Computed values

With PBEsol, with the gap widened to HSE06's, we obtain for thortveitite-type Sc2Si2O7 (carriers: holes) an electronic permittivity with the gap widened to HSE06's of 3.1 and a static permittivity with the gap widened to HSE06's of 10.2.
Calculations on WSe2 (R3m, no. 160) (carriers: holes) with PBEsol, with the gap widened to HSE06's yield an electronic permittivity with the gap widened to HSE06's of 12.2 and a static permittivity with the gap widened to HSE06's of 12.4.